Computed values

Task: estimate the LC-ωPBE-D3(BJ)/SMD//B3LYP-D4 with no outer waters result for the reaction of [WO(OH)3(H2O)2] with C6H6O2 in water to give [WO(C6H4O2)(OH)(H2O)2] and 2 H2O (ligand, in any protonation state: catecholate) (remark: not checked against measurements, and ωB97M-V/SMD's mean absolute error on binding constants is 9.3 log units).
Answer: common logarithm of the reaction equilibrium constant at 25 °C 6.0

Task: estimate the PBE0-D3(BJ)/SMD//B3LYP-D4 with no outer waters result for the reaction [WO3(C6H4O2)(H2O)]²⁻ + C6H6O2 ⇌ [WO2(C6H4O2)2]²⁻ + 2 H2O in aqueous solution (ligand, in any protonation state: catecholate) (remark: not checked against measurements, and ωB97M-V/SMD's mean absolute error on binding constants is 9.3 log units).
Answer: common logarithm of the reaction equilibrium constant at 25 °C 7.8

Q: What does LC-ωPBE-D3(BJ)/SMD//B3LYP-D4 with no outer waters give for the reaction [TaO(OH)4(H2O)]⁻ + C6H6O ⇌ [Ta(C6H5O)(OH)5]⁻ + H2O in aqueous solution (ligand, in any protonation state: phenolate) (remark: not checked against measurements, and ωB97M-V/SMD's mean absolute error on binding constants is 9.3 log units)?
A: The common logarithm of the reaction equilibrium constant at 25 °C is 2.1.

Task: estimate the r2SCAN-D4/SMD//B3LYP-D4 with 12 explicit outer waters result for the reaction of [Pt(OH)4(H2O)2] with C3H4N2 in water to give [Pt(C3H4N2)(OH)4(H2O)] and H2O (ligand, in any protonation state: pyrazole) (remark: not checked against measurements, and ωB97M-V/SMD's mean absolute error on binding constants is 2.5 log units).
Answer: common logarithm of the reaction equilibrium constant at 25 °C 7.8